Q: What does PBEsol+D3(BJ) give for a sheet of CuI (space group P4/nmm) (5 layers)?
A: The CBM depth below vacuum is 3.08 eV.
In experiments on CuI (F-43m), the electron affinity is 3 eV.

Q: What does WC give for the (010) surface of SnGeSTe (space group Cm) (8.4 Å film)?
A: The CBM depth below vacuum is 3.90 eV.

Task: estimate the DFT-r2SCAN result for a free-standing 2D crystal of Sb1 Sc1 Se2 Te1 (space group R3m) (thickness 1 layer) (remark: doubtful).
Answer: CBM depth below vacuum 5.09 eV

Q: What does HSE06@PBE give for the Ge1 Se2 Sn1 (11-20) surface (space group R3m) (4.1 Å thick film)?
A: The CBM depth below vacuum is 3.65 eV.

Q: What does DFT-PBEsol give for the (11-20) surface of InAlAsSb (space group P3m1) (10.8 Å film)?
A: The CBM depth below vacuum is 4.10 eV.

Q: What does PBE0@PBE give for a free-standing 2D crystal of S3 Sb4 Se3 (space group Pmc21) (thickness 1 layer) (remark: doubtful)?
A: The CBM depth below vacuum is 3.74 eV.

Task: estimate the DFT (LDA) result for the H1 In1 O2 (100) surface (space group Pmn21) (4.9 Å thick film).
Answer: CBM depth below vacuum 4.78 eV

Task: estimate the DFT-PBEsol result for a sheet of MoSe2.
Answer: CBM depth below vacuum 3.93 eV

Task: estimate the DFT-PBEsol result for the Sb4 Se3 Te3 (010) surface (space group C2/m) (8.3 Å thick film).
Answer: CBM depth below vacuum 4.09 eV

Q: What does LAK give for the As4 Ga5 P1 (11-20) surface (space group R3m) (7.9 Å thick film)?
A: The CBM depth below vacuum is 3.87 eV.

Q: What does DFT-PBE give for the Ge2 Sn1 Te3 (010) surface (space group Cm) (8.5 Å thick film)?
A: The CBM depth below vacuum is 3.96 eV.

Q: What does rSCAN give for a free-standing 2D crystal of r-boron nitride (thickness of 3 layers) (remark: doubtful)?
A: The CBM depth below vacuum is 1.15 eV.
As measured, BN (cubic, F-43m) has an electron affinity of -0.3 eV.